(101) surface of α-cristobalite SiO$_2$ with a single-silanol density of 4.9 nm⁻², Mo atom (in C8H19MoN2; bonded to H and 2 N, and to O of the surface) of the adsorbed product of the step O-Mo(NtBu)2(NMe2)* → O-MoH(NtBu)2* + MeN=CH2 (earlier: Mo(NtBu)2(NMe2)2 binds at O-H and loses NMe2 as HNMe2), areal coverage of 0.61 per square nanometer by HSE06 ΔSCF on r²SCAN+rVV10 geometries (remark: its lab check passed, but had no case like this; its calibration, in a metal, may not carry over; the product may have lower forms; less sure for a transition metal in a compound) => BE(Mo 3d5/2) relative to E$_{vac}$ of the surface prior to adsorption (single-line experimental calibration) 236.46 eV
bare W(110), reaction Hf(MeCp)2Me2 → C14H19Hf* + H* (by C-H scission; Hf(MeCp)2Me2 = dimethylbis(methylcyclopentadienyl)hafnium) at a full inhibitor layer of aniline (bound by aniline → C6H6N* + ½ H2; 2.0 per nm²), 1.48 nm² cell, gas at 10 Pa by transition-state theory on r²SCAN+rVV10 (remark: not checked against measurements; an unconfirmed saddle; assumes that the H is carried off; with estimated vibrations) => log10 of the net rate per site in s⁻¹ at 150 °C, ignoring competing reactions 3.0, log10 of the net rate per site in s⁻¹ at 250 °C, ignoring competing reactions 1.8, log10 of the net rate per site in s⁻¹ at 350 °C, ignoring competing reactions 1.0
Au (Fm-3m), 1/2⟨110⟩ edge dislocation, Burgers vector 1/2⟨110⟩, line along ⟨112⟩, glide plane (111), dipole array with cores 26 Å apart by GGA-PBEsol (remark: not checked against measurements) => dislocation line energy (core + elastic) 0.381 eV/Å, excess volume per unit length of dislocation line 3.3 Å³/Å
Al(SH)$_3$⁺ → SH⁺ + Al(SH)$_2$ (gas phase) by ωB97M-V//ωB97X-D3(BJ) (remark: not checked against measurements) => ΔE$_{diss}$(0 K) 4.92 eV
Si dangling bond (backed by three N) with added O near the interface of SiO2 on Si3N4, 2.0 Å deep in a-Si$_3$N$_4$, measured from interface 1 by HISS (remark: one site in one model; the site was built around H, so may be tight; a lower structure may be missing; the defect moves or rebonds away from this site; not checked against measurements) => energy required to remove the O atom to a free neutral atom at fixed defect charge 0 5.50 eV, energy required to remove the O atom to a free neutral atom at fixed defect charge -1 7.34 eV, binding energy of O relative to a free O atom (positive if bound), Fermi level at the VBM of amorphous Si$_3$N$_4$ 3.98 eV, binding energy with respect to atomic O (positive = exothermic binding) at E$_F$ = E$_V$ + E$_g$/2 of amorphous Si$_3$N$_4$ 6.56 eV, energy gain on capture of a free O atom (positive if bound), Fermi level at the a-Si$_3$N$_4$ conduction band minimum 7.34 eV
gas-phase protolysis Ir(acac)(cod) + HI → Ir(cod)I + Hacac, Hacac: acetylacetone (enol), acac: acetylacetonate, cod: 1,5-cyclooctadiene by ωB97M-V//ωB97X-D3(BJ) (remark: this method missed its lab check on activation energies; the saddle lies below the separated products) => enthalpy of the singlet transition state relative to the separated reactants at 298 K 22.1 kJ mol⁻¹
α-Al$_2$O$_3$ (R$\bar{3}$c), V$_{\mathrm{O}}$–V$_{\mathrm{O}}$ center, charge +1, spin 1/2, about Ci symmetry, nucleus: O with 4 Al at 1.84 to 1.98 Å, 1.84 Å from the atom with the most spin, mean of 2 alike by HSE => l = 1 component of the spin population in the atom's PAW sphere 0.009 electrons
gas-phase reaction GeCl2(OiPr)2 → GeCl(OiPr)2 + Cl by a collision-limit estimate on r²SCAN-D4//PBE0-D3(BJ) (remark: not checked against measurements) => log10(k∞,max/s⁻¹) at 200 °C -24.4, log10(k∞,max/s⁻¹) at 300 °C -17.1, log10(k∞,max/s⁻¹) at 400 °C -12.0
gas-phase dissociative ionization e⁻ + MoCl4(NEt2) → MoCl3(NEt2)⁺ + Cl + 2 e⁻ by PBE0-D3(BJ)//ωB97X-D3(BJ) (remark: not checked against measurements) => thermochemical threshold E$_{th}$(0 K) 9.69 eV
C1 Si1 (P6$_3$mc), substitutional Hf on the Si site at the (6,2) double Shockley stacking fault on the (0001) plane, 4H, Zhdanov sequence towards the Si face, q = 0 by r²SCAN (VASP) => relaxation volume Ω$_{rel}$ in the bulk-like region distant from the fault 10.0 Å^3
the reactant complex of the gas-phase silylation RuF5 + Si2H6 → Ru(SiH3)F4 + SiH3F, quartet by ωB97X-D3(BJ) => ruthenium–fluorine distance for the bond that the reaction cleaves 1.85 Å, Ru–F Mayer BO (bond cleaved in the reaction) 0.83, distance between the two Si atoms of the breaking bond 2.33 Å, Mayer bond order of the breaking Si–Si bond 0.93, separation of the ruthenium and silicon atoms between which the reaction forms a bond 3.03 Å, Mayer bond order of the Ru–Si bond formed in the reaction 0.23
H$_2$O$_2$-driven Ge–Si bond oxidation involving H$_3$O⁺ in aqueous medium for a cluster mimicking SiGe (GeH$_2$(SiH$_3$)-SiH$_3$), one-step oxidation mechanism, with 3 additional explicit waters, etchant as a preformed complex at 1 M by B3LYP-D4/C-PCM (remark: this method missed its lab check; ωB97M-V's barriers for Ge and SiGe are far above those from measured etch rates) => free energy rise between the two structures that determine the ωB97M-V barrier (25 °C) 120.7 kJ mol⁻¹
Ga1 In1 O4 Zn1 (R3m), La$_{\mathrm{Ga}}$ center, modeled as ordered, uncharged defect by HSE06 (partly with r²SCAN force constants) + T-matrix (remark: not checked against measurements; the real, disordered material conducts heat much less well) => resonant frequency of phonon–defect scattering 2.0 THz
aqueous conversion of [NbOF(OH)3(H2O)]⁻ (distorted octahedral, singlet) to [NbO2F(OH)]⁻ (tetrahedral, singlet), equation balanced using liquid H2O by PBE0-D3(BJ)/SMD//B3LYP-D4 with no outer waters (remark: not checked against measurements) => ΔG°(25 °C) 8.7 kJ mol⁻¹
C at a subsurface interstitial site of Rh(110), 1.6 C/nm², most stable site at a depth of 2.15–4.3 Å by rev-vdW-DF2 => max. host atom displacement 0.15 Å, deformation energy E$_{def}$ of the host lattice 0.65 eV
α-GeSe, Ta$_{\mathrm{Ge}}$ center by HSE => nearest-neighbour distance d$_{NN}$ of Ta (neighbour: Se), charge +3 2.37 Å, off-centre displacement of the Ta atom at charge +3 2.19 Å, nearest-neighbour distance d$_{NN}$ of Ta (neighbour: Se), charge +2 2.61 Å, off-centre displacement of the Ta atom at charge +2 0.58 Å, nearest-neighbour distance d$_{NN}$ of Ta (neighbour: Se), charge +1 2.60 Å, off-centre displacement of the Ta atom at charge +1 0.62 Å
reactant complex of the gas-phase oxidative addition Rh(acac) + SiH2Cl2 → RhH(SiHCl2)(acac), triplet; acac: acetylacetonate by PBE0-D3(BJ)//ωB97X-D3(BJ) (remark: not checked against measurements; a ground state's spin is unsure) => enthalpy relative to the separated reactants at 298 K -88.0 kJ mol⁻¹
otherwise H-covered Si(001)-(2×1) with SB steps (nonrebonded), reaction H2O(g) → OH* + H* (dissociative adsorption) at two neighbouring atoms of a step's edge (bare Si and bare Si), surface cell area 4.73 nm² by r²SCAN+rVV10 => r(O-Si), bond formed, in the product geometry 1.66 Å, r(H-Si), bond formed, in the product geometry 1.50 Å
the fcc Cu(111) / Al3W-terminated P6322 Al5W(10-10) junction, listed from the bottom up, matched at 8:1 surface cells, strained by up to 1.9%, each crystal's close-packed rows turned from the last one's by 8° by r²SCAN (remark: this method missed its lab check; an idealized interface) => W$_a$ for Al$_5$W over Cu 2.87 J m-2
(10$\bar{1}$5) symmetric tilt boundary about the [1$\bar{2}$10] axis in hexagonal close-packed Hf by r²SCAN (remark: not checked against measurements) => work of separation of the perfect crystal along the grain boundary planes 4.11 J m-2
oxygen vacancy with incorporated hydrogen near the interface between amorphous Al$_2$O$_3$ and the amorphous InGaZn$_4$O$_7$ beneath it, 0.2 Å deep in a-InGaZn$_4$O$_7$, measured from interface 2 by HSE (remark: one site in one model; a lower structure may be missing; the passivant doesn't stay bonded at the defect; includes a wider rearrangement of the stack; not checked against measurements) => binding energy of H relative to a free H atom (positive if bound), Fermi level at the VBM of amorphous InGaZn$_4$O$_7$ 5.65 eV, binding energy with respect to atomic H (positive = exothermic binding) at E$_F$ = E$_V$ + E$_g$/2 of amorphous InGaZn$_4$O$_7$ 4.42 eV
monoclinic HfO$_2$, Te$_{\mathrm{O}}$ center, at the O site with 3 Hf neighbors (average distance 2.08 Å), spin moment 1 μB in the +3 charge state and 0 μB in the +2 charge state, with the +3 charge state in a metastable structure by DD-r²SCAN (remark: it has rearranged away from the named sites; one charge is never the lowest (negative U); such values missed their lab check) => vertical emission energy for radiative capture of an electron by the defect in charge state +3 3.24 eV, vertical optical ionization energy, electron to the conduction band, initial charge state +2 5.27 eV
pristine RuAl (110) facet, Cl atom (bonded to Al and 2 Ru of the surface) of reacted AlMe2Cl (split into C2H6Al (on Ru) and Cl (on Al and Ru)), areal coverage of 1.00 per square nanometer by RPBE ΔSCF on r²SCAN+rVV10 geometries (remark: its lab check passed, but had no case like this; other products may be lower) => Cl 2p3/2 core-level binding energy (CLBE, Fermi-level reference, aligned to one measured peak) 198.90 eV
GaAs (space group F-43m) doped with 6.9×10²⁰ cm⁻³ Be occupying 3.12% of the Ga sublattice, periodic dopants in the neutral charge state, lattice vectors of the r2SCAN-relaxed undoped host, spin-orbit effects omitted by r²SCAN (remark: not checked against measurements) => undoped-host L-valley offset E$_L$ − E$_c$ 0.409 eV, change in L-valley energy upon doping, measured from the conduction band edge -0.019 eV